Simulation summary

Within DFT (PBE), HfTiO4 (P21/m) is found to have a minimum first-shell distance around Ti of 1.750 Å and a maximum distance from Ti to its first-shell neighbors of 1.993 Å.

TiTaNbC3 (Pm) was studied in r2SCAN meta-GGA, where its minimum first-shell distance around Ti equals 2.178 Å and its maximum distance from Ti to its first-shell neighbors equals 2.224 Å.

Within DFT (PBEsol), O4RuTi (P21/c) is found to have a minimum first-shell distance around Ti of 1.966 Å and a maximum distance from Ti to its first-shell neighbors of 2.042 Å.

Within DFT (PBEsol), CaCl5Ti (C2/c) is found to have a minimum first-shell distance around Ti of 2.338 Å and a maximum distance from Ti to its first-shell neighbors of 2.428 Å.

Nb2O8TiV (Cm) was studied in DFT-LDA, where its minimum first-shell distance around Ti equals 1.758 Å and its maximum distance from Ti to its first-shell neighbors equals 2.285 Å.

Within DFT (PBEsol), CuTi2W2 (Cm) is found to have a minimum first-shell distance around Ti of 2.667 Å and a maximum distance from Ti to its first-shell neighbors of 3.235 Å.

Within DFT (PBEsol), ordered Hf0.5Ti0.5VSi2 (Pm) is found to have a minimum first-shell distance around Ti of 2.581 Å and a maximum distance from Ti to its first-shell neighbors of 2.800 Å.

Ti6CN5 (P2/m) was studied in DFT (PBEsol), where its minimum first-shell distance around Ti equals 2.098 Å and its maximum distance from Ti to its first-shell neighbors equals 2.126 Å.

Within rev-vdW-DF2, ordered Ti0.5Zr0.5Te2 (P2/m) is found to have a minimum first-shell distance around Ti of 2.790 Å and a maximum distance from Ti to its first-shell neighbors of 2.808 Å.

baddeleyite-type TiO2 (P21/c) was studied in r2SCAN meta-GGA, where its minimum first-shell distance around Ti equals 1.877 Å and its maximum distance from Ti to its first-shell neighbors equals 2.195 Å.

ordered Hf0.25Zr0.5Ti0.25O2 (Pm) was studied in DFT (PBE), where its minimum first-shell distance around Ti equals 1.943 Å and its maximum distance from Ti to its first-shell neighbors equals 2.330 Å.

Within r2SCAN meta-GGA, S4Se4Sn3Ti (Cm) is found to have a minimum first-shell distance around Ti of 2.395 Å and a maximum distance from Ti to its first-shell neighbors of 2.678 Å.